FePt2Ga (I4/mmm), (100) face, 3.9-Å-thick slab / DFT-HSE06 (remark: doubtful: the cells may be in different spin or electronic states, so their differences needn't come from the stated change) / work function 4.75 eV
NiCuZnAl (P4mm), (110) face, 8.2-Å-thick slab / DFT (LDA) / work function 4.88 eV
IrRh (Pmmn), (110) surface, 11.0 Å film / DFT-PBEsol / work function 5.50 eV
CaMg5Ag2 (Immm), (010) face, 8.7-Å-thick slab / DFT-PBEsol / work function 3.27 eV
Hf4CuZn (P4/mmm), (110) face, 4.5-Å-thick slab / DFT-PBEsol / work function 4.21 eV
La4Y4Sc (I4/mmm), (001) face, 7.6-Å-thick slab / r²SCAN+SOC / work function 2.81 eV
Ca3Mg2Ga4 (C2/m), (010) face, 9.0-Å-thick slab / DFT-r2SCAN / work function 3.45 eV
MgScRhZn (F-43m), (110) surface, 9.0 Å film / DFT (LDA) / work function 3.01 eV
Y4PdZn2Al (R-3m), (10-10) face, 7.2-Å-thick slab / HSEsol / work function 3.27 eV
Ti2SnN (R3m), (11-20) face, 9.2-Å-thick slab / DFT-PBEsol / work function 3.69 eV
Au2SnBi (P-6m2), (11-20) face, 4.5-Å-thick slab / HISS (remark: doubtful) / work function 4.34 eV
ZrTa2 (P6_3/mmc), (10-10) face, 14.4-Å-thick slab / DFT-HSE06 / work function 3.87 eV
InSnBi (F-43m), (110) face, 7.8-Å-thick slab / DFT (LDA) / work function 4.24 eV
Mg4PtPdGe2, (11-20) film, ~9 Å thick, outermost Mg replaced by Cd / AM05 / work function 4.24 eV
Sc3Pd2Cu (P-3m1), (10-10) surface, 11.9 Å film / DFT-r2SCAN / work function 3.33 eV
Ti2Co3Ga (P-3m1), (10-10) surface, 10.6 Å film / r²SCAN+rVV10 (remark: doubtful) / work function 4.23 eV
WRu3Al2, (110) film, about 8 Å thick ({110} on the underlying cubic axes) / DFT (LDA) / work function 5.09 eV
TiPdZn2 (F-43m), (110) surface, 10.8 Å film / DFT (LDA) / work function 4.58 eV
PtNiZn3 (C2/c), (010) face, 13.6-Å-thick slab / vdW-DF3-opt2 / work function 4.05 eV
ScNi5Al4 (P4/mmm), (110) face, 8.2-Å-thick slab / DFT-PBEsol / work function 4.37 eV
Be2Ru (P63/mmc), (10-10) surface, 7.5 Å film / HSE03 / work function 4.44 eV
ScCrAs2 (R-3m), (11-20) face, 7.5-Å-thick slab / DFT-r2SCAN / work function 4.63 eV
Fe (Fm-3m), (111) face, 5.9-Å-thick slab / DFT-PBEsol / work function 5.30 eV [measured: Fe (bcc, Im-3m): work function = 4.81 eV (single crystal, (111) face, photoemission)]
AuAg5 (P4/mmm), (110) face, 6.1-Å-thick slab / DFT-PBEsol / work function 4.56 eV